First-principles data

the aqueous conversion of [Fe(C6H4O2)(OH)(H2O)3] (distorted octahedral, sextet, ligand bound by 2 phenolic O) to [Fe(C6H4O2)(OH)(H2O)2] (trigonal bipyramidal, sextet, ligand bound by 2 phenolic O) (balanced by liquid water; ligand, in any protonation state: catecholate) was studied in r2SCAN-D4/SMD//B3LYP-D4 with no outer waters (remark: not checked against measurements), where its standard Gibbs energy change at 25 °C equals 0.2 kJ/mol. the aqueous conversion of [Ru(H2P2O7)(H2O)5]⁺ (octahedral, doublet, ligand bound by 1 phosphoryl O, protonated at phosphoryl O ×2) to [Ru(H2P2O7)(H2O)4]⁺ (octahedral, doublet, ligand bound by 2 phosphoryl O, protonated at phosphoryl O ×2) (balanced by liquid water; ligand, in any protonation state: pyrophosphate) was studied in PBE0-D3(BJ)/SMD//B3LYP-D4 with no outer waters (remark: not checked against measurements), where its standard Gibbs energy change at 25 °C equals -12.4 kJ/mol. Within ωB97M-V/SMD//B3LYP-D4 with no outer waters, the aqueous conversion of [Ni(C6H6NO6)(H2O)2]⁻ (octahedral, triplet, ligand bound by 1 amine N and 3 carboxyl O) to [Ni(C6H6NO6)(H2O)3]⁻ (octahedral, triplet, ligand bound by 1 amine N and 2 carboxyl O) (balanced by liquid water; ligand, in any protonation state: nitrilotriacetate) (remark: not checked against measurements) is found to have a standard Gibbs energy change at 25 °C of 26.3 kJ/mol. Within r2SCAN-D4/SMD//B3LYP-D4 with no outer waters, the aqueous conversion of [Ru(C2H7O7P2)(H2O)5]²⁺ (octahedral, doublet, ligand bound by 1 phosphoryl O, protonated at alcohol O and phosphoryl O ×3) to [Ru(C2H7O7P2)(H2O)4]²⁺ (octahedral, doublet, ligand bound by 2 phosphoryl O, protonated at alcohol O and phosphoryl O ×3) (balanced by liquid water; ligand, in any protonation state: 1-hydroxyethane-1,1-diphosphonate) (remark: not checked against measurements) is found to have a standard Gibbs energy change at 25 °C of -0.4 kJ/mol. Within ωB97M-V/SMD//B3LYP-D4 with no outer waters, the aqueous conversion of [La(OH)2(H2O)5]⁺ (distorted pentagonal bipyramidal, singlet) to [La(OH)2(H2O)4]⁺ (octahedral, singlet) (water in the balanced reaction taken as liquid) (remark: not checked against measurements) is found to have a standard Gibbs energy change at 25 °C of -7.0 kJ/mol. Within PBE0-D3(BJ)/SMD//B3LYP-D4 with no outer waters, the aqueous conversion of [Fe(HP2O7)(OH)(H2O)3]⁻ (octahedral, sextet, ligand bound by 2 phosphoryl O, protonated at phosphoryl O) to [Fe(P2O7)(H2O)4]⁻ (octahedral, sextet, ligand bound by 2 phosphoryl O) (balanced by liquid water; ligand, in any protonation state: pyrophosphate) (remark: not checked against measurements) is found to have a standard Gibbs energy change at 25 °C of 3.4 kJ/mol. Within PBE0-D3(BJ)/SMD//B3LYP-D4 with no outer waters, the aqueous conversion of [MoO3(C2H3O2)]⁻ (tetrahedral, singlet, ligand bound by 1 carboxyl O) to [MoO2(C2H3O2)(OH)2(H2O)]⁻ (octahedral, singlet, ligand bound by 1 carboxyl O) (balanced by liquid water; ligand, in any protonation state: acetate) (remark: not checked against measurements) is found to have a standard Gibbs energy change at 25 °C of 24.5 kJ/mol. Within ωB97M-V/SMD//B3LYP-D4 with 12 explicit outer waters and a learned potential's vibrations, the aqueous conversion of [NbF6(H2O)]⁻ (capped trigonal prismatic, singlet) to [NbF6]⁻ (octahedral, singlet) (water in the balanced reaction taken as liquid) (remark: not checked against measurements; unsure by about 10 kJ/mol) is found to have a standard Gibbs energy change at 25 °C of 8.0 kJ/mol. Within ωB97M-V/SMD//B3LYP-D4 with 12 explicit outer waters and a learned potential's vibrations, the aqueous conversion of [VOF2(H2O)3] (octahedral, doublet) to [VOF2(H2O)2] (trigonal bipyramidal, doublet) (balanced by liquid water) (remark: not checked against measurements; unsure by about 10 kJ/mol) is found to have a standard Gibbs energy change at 25 °C of 19.0 kJ/mol. Within r2SCAN-D4/SMD//B3LYP-D4 with no outer waters, the aqueous conversion of [RuO3(OH)2]²⁻ (trigonal bipyramidal, triplet) to [RuO3(OH)2]²⁻ (trigonal bipyramidal, singlet) (remark: not checked against measurements) is found to have a standard Gibbs energy change at 25 °C of 63.6 kJ/mol. the aqueous conversion of [Cu(C3H5O3)(H2O)4]⁺ (octahedral, doublet, ligand bound by 1 alcohol OH and 1 carboxyl O, protonated at coordinated alcohol O) to [Cu(C3H5O3)(H2O)2]⁺ (square planar, doublet, ligand bound by 1 alcohol OH and 1 carboxyl O, protonated at coordinated alcohol O) (balanced by liquid water; ligand, in any protonation state: L-lactate) was studied in ωB97M-V/SMD//B3LYP-D4 with no outer waters (remark: not checked against measurements), where its standard Gibbs energy change at 25 °C equals 9.2 kJ/mol. the aqueous conversion of [In(NO3)2(H2O)4]⁺ (octahedral, singlet, ligand bound by 2 O) to [In(NO3)2(H2O)4]⁺ (pentagonal bipyramidal, singlet, ligand bound by 3 O) (ligand, in any protonation state: nitrate) was studied in LC-ωPBE-D3(BJ)/SMD//B3LYP-D4 with no outer waters (remark: not checked against measurements), where its standard Gibbs energy change at 25 °C equals -6.5 kJ/mol. Within LC-ωPBE-D3(BJ)/SMD//B3LYP-D4 with no outer waters, the aqueous conversion of [PbCl(H2O)3]⁺ (distorted seesaw, singlet) to [PbCl(H2O)4]⁺ (square pyramidal, singlet) (balanced by liquid water) (remark: not checked against measurements) is found to have a standard Gibbs energy change at 25 °C of 8.0 kJ/mol. the aqueous conversion of [Cd(HO2)2(H2O)4] (octahedral, singlet, ligand bound by 2 O, protonated at O ×2) to [Cd(HO2)2(H2O)3] (square pyramidal, singlet, ligand bound by 2 O, protonated at O ×2) (balanced by liquid water; ligand, in any protonation state: peroxide) was studied in r2SCAN-D4/SMD//B3LYP-D4 with no outer waters (remark: not checked against measurements), where its standard Gibbs energy change at 25 °C equals -3.0 kJ/mol. the aqueous conversion of [VOF(OH)(H2O)3]⁺ (distorted octahedral, singlet) to [VOF(OH)(H2O)2]⁺ (trigonal bipyramidal, singlet) (water in the balanced reaction taken as liquid) was studied in LC-ωPBE-D3(BJ)/SMD//B3LYP-D4 with no outer waters (remark: not checked against measurements), where its standard Gibbs energy change at 25 °C equals 6.3 kJ/mol. the aqueous conversion of [Cu(H2NSO3)(H2O)3] (roughly tetrahedral, singlet, ligand bound by 1 amide N) to [Cu(H2NSO3)(H2O)] (linear, singlet, ligand bound by 1 amide N) (balanced by liquid water; ligand, in any protonation state: sulfamate) was studied in PBE0-D3(BJ)/SMD//B3LYP-D4 with no outer waters (remark: not checked against measurements), where its standard Gibbs energy change at 25 °C equals -7.1 kJ/mol. the aqueous conversion of [WO(C4H4O6)(OH)2(H2O)] (distorted octahedral, singlet, ligand bound by 1 alcohol O and 1 carboxyl O, protonated at alcohol O and carboxyl O) to [WO(C4H4O6)(OH)2] (octahedral, singlet, ligand bound by 1 alcohol O, 1 alcohol OH and 1 carboxyl O, protonated at carboxyl O and coordinated alcohol O) (balanced by liquid water; ligand, in any protonation state: L-tartrate) was studied in PBE0-D3(BJ)/SMD//B3LYP-D4 with no outer waters (remark: not checked against measurements), where its standard Gibbs energy change at 25 °C equals 7.9 kJ/mol. Within PBE0-D3(BJ)/SMD//B3LYP-D4 with no outer waters, the aqueous conversion of [Bi(SO4)(H2O)6]⁺ (capped trigonal prismatic, singlet, ligand bound by 1 sulfuryl O) to [Bi(SO4)(H2O)7]⁺ (dodecahedral, singlet, ligand bound by 1 sulfuryl O) (balanced by liquid water; ligand, in any protonation state: sulfate) (remark: not checked against measurements) is found to have a standard Gibbs energy change at 25 °C of 7.6 kJ/mol. the aqueous conversion of [Cr(C2H4O7P2)(H2O)4]⁻ (octahedral, quartet, ligand bound by 2 phosphoryl O, protonated at alcohol O) to [Cr(C2H4O7P2)(H2O)3]⁻ (octahedral, quartet, ligand bound by 1 alcohol O and 2 phosphoryl O, protonated at phosphoryl O) (balanced by liquid water; ligand, in any protonation state: 1-hydroxyethane-1,1-diphosphonate) was studied in ωB97M-V/SMD//B3LYP-D4 with no outer waters (remark: not checked against measurements), where its standard Gibbs energy change at 25 °C equals -1.1 kJ/mol. the aqueous conversion of [Ta(C4H2O4)(OH)3(H2O)] (octahedral, singlet, ligand bound by 2 carboxyl O) to [Ta(C4H2O4)(OH)3(H2O)2] (octahedral, singlet, ligand bound by 1 carboxyl O) (balanced by liquid water; ligand, in any protonation state: maleate) was studied in PBE0-D3(BJ)/SMD//B3LYP-D4 with no outer waters (remark: not checked against measurements), where its standard Gibbs energy change at 25 °C equals 16.9 kJ/mol. Within PBE0-D3(BJ)/SMD//B3LYP-D4 with no outer waters, the aqueous conversion of [Sb(OH)2(H2O)2]⁺ (seesaw, singlet) to [Sb(OH)2(H2O)]⁺ (trigonal pyramidal, singlet) (water in the balanced reaction taken as liquid) (remark: not checked against measurements) is found to have a standard Gibbs energy change at 25 °C of 12.2 kJ/mol. Within ωB97M-V/SMD//B3LYP-D4 with no outer waters, the aqueous conversion of [Cu(C5H7O2)(H2O)4]⁺ (octahedral, doublet, ligand bound by 2 carbonyl O) to [Cu(C5H7O2)(H2O)2]⁺ (square planar, doublet, ligand bound by 2 carbonyl O) (balanced by liquid water; ligand, in any protonation state: acetylacetonate) (remark: not checked against measurements) is found to have a standard Gibbs energy change at 25 °C of 5.0 kJ/mol. the aqueous conversion of [MoF(OH)4(H2O)]⁻ (distorted octahedral, triplet) to [MoF(OH)4]⁻ (trigonal bipyramidal, triplet) (balanced by liquid water) was studied in PBE0-D3(BJ)/SMD//B3LYP-D4 with no outer waters (remark: not checked against measurements), where its standard Gibbs energy change at 25 °C equals -18.4 kJ/mol. the aqueous conversion of [In(NO3)(H2O)5]²⁺ (octahedral, singlet, ligand bound by 1 O) to [In(NO3)(H2O)6]²⁺ (capped trigonal prismatic, singlet, ligand bound by 1 O) (balanced by liquid water; ligand, in any protonation state: nitrate) was studied in PBE0-D3(BJ)/SMD//B3LYP-D4 with no outer waters (remark: not checked against measurements), where its standard Gibbs energy change at 25 °C equals 17.7 kJ/mol. the aqueous conversion of [Cd(C2H8N2)(H2O)4]²⁺ (octahedral, singlet, ligand bound by 2 amine N) to [Cd(C2H8N2)(H2O)2]²⁺ (tetrahedral, singlet, ligand bound by 2 amine N) (balanced by liquid water; ligand, in any protonation state: ethylenediamine) was studied in r2SCAN-D4/SMD//B3LYP-D4 with no outer waters (remark: not checked against measurements), where its standard Gibbs energy change at 25 °C equals 26.8 kJ/mol. Within PBE0-D3(BJ)/SMD//B3LYP-D4 with no outer waters, the aqueous conversion of [Pb(HO2)(OH)(H2O)2] (distorted seesaw, singlet, ligand bound by 1 O, protonated at O) to [Pb(HO2)(OH)(H2O)] (trigonal pyramidal, singlet, ligand bound by 1 O, protonated at O) (balanced by liquid water; ligand, in any protonation state: peroxide) (remark: not checked against measurements) is found to have a standard Gibbs energy change at 25 °C of -11.3 kJ/mol. Within r2SCAN-D4/SMD//B3LYP-D4 with no outer waters, the aqueous conversion of [Cu(C6H5O7)(OH)(H2O)]²⁻ (distorted square pyramidal, doublet, ligand bound by 1 alcohol OH and 2 carboxyl O, protonated at coordinated alcohol O) to [Cu(C6H5O7)(OH)(H2O)2]²⁻ (octahedral, doublet, ligand bound by 1 alcohol OH and 2 carboxyl O, protonated at coordinated alcohol O) (balanced by liquid water; ligand, in any protonation state: citrate) (remark: not checked against measurements) is found to have a standard Gibbs energy change at 25 °C of 13.6 kJ/mol. Within LC-ωPBE-D3(BJ)/SMD//B3LYP-D4 with no outer waters, the aqueous conversion of [Hf(HPO4)(H2O)6]²⁺ (dodecahedral, singlet, ligand bound by 2 phosphoryl O, protonated at phosphoryl O) to [Hf(HPO4)(H2O)7]²⁺ (tricapped trigonal prismatic, singlet, ligand bound by 2 phosphoryl O, protonated at phosphoryl O) (balanced by liquid water; ligand, in any protonation state: phosphate) (remark: not checked against measurements) is found to have a standard Gibbs energy change at 25 °C of 36.5 kJ/mol. Within LC-ωPBE-D3(BJ)/SMD//B3LYP-D4 with no outer waters, the aqueous conversion of [Ca(C2H3O2)(H2O)6]⁺ (dodecahedral, singlet, ligand bound by 2 carboxyl O) to [Ca(C2H3O2)(H2O)7]⁺ (square antiprismatic, singlet, ligand bound by 1 carboxyl O) (balanced by liquid water; ligand, in any protonation state: acetate) (remark: not checked against measurements) is found to have a standard Gibbs energy change at 25 °C of 9.9 kJ/mol. the aqueous conversion of [FeCl3(H2O)2]⁻ (trigonal bipyramidal, quintet) to [FeCl3(H2O)]⁻ (tetrahedral, quintet) (balanced by liquid water) was studied in r2SCAN-D4/SMD//B3LYP-D4 with no outer waters (remark: not checked against measurements), where its standard Gibbs energy change at 25 °C equals -5.9 kJ/mol. the aqueous conversion of [In(C2H7NO)(H2O)4]³⁺ (octahedral, singlet, ligand bound by 1 alcohol OH and 1 amine N, protonated at coordinated alcohol O) to [In(C2H8NO)(OH)(H2O)4]³⁺ (octahedral, singlet, ligand bound by 1 alcohol OH, protonated at amine N and coordinated alcohol O) (balanced by liquid water; ligand, in any protonation state: ethanolamine) was studied in PBE0-D3(BJ)/SMD//B3LYP-D4 with no outer waters (remark: not checked against measurements), where its standard Gibbs energy change at 25 °C equals 3.8 kJ/mol. the aqueous conversion of [Fe(C2H6O7P2)(H2O)4] (octahedral, quintet, ligand bound by 2 phosphoryl O, protonated at alcohol O and phosphoryl O ×2) to [Fe(C2H6O7P2)(H2O)5] (octahedral, quintet, ligand bound by 1 phosphoryl O, protonated at alcohol O and phosphoryl O ×2) (balanced by liquid water; ligand, in any protonation state: 1-hydroxyethane-1,1-diphosphonate) was studied in PBE0-D3(BJ)/SMD//B3LYP-D4 with no outer waters (remark: not checked against measurements), where its standard Gibbs energy change at 25 °C equals 17.6 kJ/mol.